DFT results

Crystal & Symmetry & expt. & Theory & Remark & Result \\
\hline
Ti(0001) [P6$_3$/mmc] on top of Sc$_2$O$_2$S(0001) [P6$_3$/mmc] & - & - & r²SCAN+rVV10 & this method failed a lab check: work of separation & work of separation (WoS) 2.06 J m-2 \\
L12 Pt3In & Pm-3m & density 18.33 g/cm³ (yixunite, given as specific gravity) & r2SCAN & - & ρ 17.97 g/cm3; formation energy with respect to competing phases -38 meV per atom; cohesive energy per atom 5.29 eV per atom; electronic density of states at the Fermi level N(E$_F$) 0.78 per eV per atom \\
TiNi$_3$PtAl & I4/mmm & - & r2SCAN & - & formation enthalpy -0.65 eV per atom \\
Fm-3m PbSe(100) on C2/m MnPS3(001) & - & - & r²SCAN+rVV10 with HSE06 band edges & - & ΔE$_v$ (film relative to the substrate) 2.22 eV; ΔE$_c$ (film relative to the substrate) -0.452 eV \\